Calculations on the (103) surface of stannite-type silver zinc tin sulfide with DFT (r2SCAN) yield an E_surf of 0.5 J/m2.

Calculations on the (10-11) surface of Fe3GeTa2 in #166 with DFT (r2SCAN) yield an E_surf of 2.6 J/m2.

Calculations on the (110) surface of ordered Mg0.25Cd0.75S in #31 with DFT (r2SCAN) yield an E_surf of 0.5 J/m2.

Calculations on the (10-10) surface of BaAl(BO3)F2 (BABF) in #190 with DFT (r2SCAN) yield an E_surf of 0.9 J/m2.

Calculations on the (100) surface of La2NiSb in #62 with DFT (r2SCAN) yield an E_surf of 0.9 J/m2.

Calculations on the (10-12) surface of CReV2 in #194 with DFT (r2SCAN) (remark: perhaps lowered by a distortion) yield an E_surf of 2.8 J/m2.

With DFT (r2SCAN), we obtain for the (11-1) surface of Nb3O9Sc in #11 an E_surf of 0.9 J/m2.

Calculations on the (331) surface of IrSm4Tl in #216 with DFT (r2SCAN) yield an E_surf of 1.1 J/m2.

Calculations on the (110) surface of BiCY3 in #65 with r²SCAN+rVV10 yield an E_surf of 0.9 J/m2.

With DFT (r2SCAN), we obtain for the (103) surface of Al2BeS4 in #82 an E_surf of 0.8 J/m2.

With DFT (r2SCAN), we obtain for the (100) surface of ordered Rb0.25Na0.75Hg in #51 an E_surf of 0.3 J/m2.

With DFT (r2SCAN), we obtain for the (110) surface of MnO6RuSr2 in #87 an E_surf of 1.3 J/m2.

With r²SCAN+rVV10, we obtain for the (103) surface of Li2CuSn2 in I41/amd an E_surf of 0.9 J/m2.

With DFT (r2SCAN), we obtain for the (122) surface of Cd3MnTe4 in #25 an E_surf of 0.3 J/m2.

Calculations on the (100) surface of NaMg4Sn2 in P42/mnm with DFT (r2SCAN) yield an E_surf of 0.6 J/m2.

Calculations on the (01-15) surface of Ga2La2Se in #166 with r²SCAN+D4 yield an E_surf of 0.9 J/m2.